| compound | symmetry | case | method | remark | result |
|---|---|---|---|---|---|
| Fe2Ir | #63 | (0 0 1) surface plane, 4.0 Å thin film | HSE06 | not the ground state | DOS within ~0.2 eV of EF 0.499 states/eV per atom; spin polarisation near the Fermi level -26.75 %; maximum spin magnetic moment on a single atom 3.364 Bohr magnetons |
| Mg6Si2N | #225 | - | HSE06 | - | DOS within ~0.2 eV of EF 0.367 states/eV per atom |
| Ti2RuNiGe2 | #31 | (1 1 0) surface plane, 9.7 Å thin film | optPBE-vdW | - | DOS within ~0.2 eV of EF 0.742 states/eV per atom |
| Ru3Ir | P-6m2 | - | OFR2 | - | DOS within ~0.2 eV of EF 0.767 states/eV per atom; mean Fermi speed 6.044 10⁵ m/s |
| Y3Au5 | #189 | - | r2SCAN+SOC | - | DOS within ~0.2 eV of EF 0.473 states/eV per atom |
| TaWN | #157 | - | PBEsol | - | DOS within ~0.2 eV of EF 0.506 states/eV per atom; VRH shear modulus G 145.6 GPa; VRH Young's modulus 380.0 GPa; second-order elastic constant C11 500.3 GPa; second-order elastic constant C12 205.0 GPa; second-order elastic constant C13 265.6 GPa |
| InNiBi | #216 | (1 1 0) surface plane, 6.7 Å thin film | PBEsol | - | DOS within ~0.2 eV of EF 0.665 states/eV per atom |
| YAg8 | I4/mmm | (110) surface, 12.4 Å film | rev-vdW-DF2 | - | DOS within ~0.2 eV of EF 0.468 states/eV per atom |
| W2B | #140 | (1 0 1) surface plane, 9.0 Å thin film | AM05 | - | DOS within ~0.2 eV of EF 0.603 states/eV per atom |
| Pd2Ni2Zn3 | R-3m | (10-11) surface, 3.5 Å film | r2SCAN+rVV10 | - | DOS within ~0.2 eV of EF 0.492 states/eV per atom |
| La3Rh2In3 | #189 | (10-10) surface plane, 19.8 Å thin film | r²SCAN | - | DOS within ~0.2 eV of EF 0.635 states/eV per atom |
| Ti2Mo5 | #166 | (0001) surface plane, 19.1 Å thin film | r²SCAN | - | DOS within ~0.2 eV of EF 0.851 states/eV per atom |
| Rh4PdGa5 | #123 | - | LDA | - | DOS within ~0.2 eV of EF 0.356 states/eV per atom |
| Ag4Al3 | - | (100) film, parent-cubic {211} orientation, thickness of about 11 Å, with replacement of the outermost silver by copper | PBEsol | - | DOS within ~0.2 eV of EF 0.356 states/eV per atom |
| MnAu8Cu2 | - | (110) film, thickness t ≈ 8 Å (ordered-cell indices), Pd substitution at the outermost Au sites | HSE06 | - | DOS within ~0.2 eV of EF 0.212 states/eV per atom |
| ScPdGa | #187 | (11-20) surface plane, 13.1 Å thin film | r2SCAN-L | - | DOS within ~0.2 eV of EF 0.670 states/eV per atom |
| Ag4Cu | - | (001) film, ~11 Å slab cut parallel to the {103} planes of the tetragonal parent structure | HISS | - | DOS within ~0.2 eV of EF 0.220 states/eV per atom |
| Ta2Nb | P-3m1 | (10-10) surface, 8.0 Å film | LDA (VWN) | - | DOS within ~0.2 eV of EF 1.496 states/eV per atom |
| Hf5In2 | - | (100) film, parent-cubic {211} orientation, thickness of about 13 Å, with replacement of the outermost hafnium by scandium | r²SCAN | - | DOS within ~0.2 eV of EF 1.009 states/eV per atom |
| RhNi2Te6 | #162 | (10-10) surface plane, 17.5 Å thin film | PBEsol | - | DOS within ~0.2 eV of EF 0.525 states/eV per atom |
| V7Ru | I4/mmm | (100) surface, 10.5 Å film | r²SCAN | - | DOS within ~0.2 eV of EF 1.098 states/eV per atom |
| CaIn3Bi2 | #15 | (0 0 1) surface plane, 4.5 Å thin film | HSE06 | - | DOS within ~0.2 eV of EF 0.420 states/eV per atom |
| η-AuSn4 | #68 | - | PBEsol | - | DOS within ~0.2 eV of EF 0.442 states/eV per atom |
| triclinic CuWO4 | #2 | (1 0 0) surface plane, 9.3 Å thin film | PBEsol | not the ground state | DOS within ~0.2 eV of EF 0.408 states/eV per atom; spin polarisation near the Fermi level -3.10 %; maximum spin magnetic moment on a single atom 0.311 Bohr magnetons |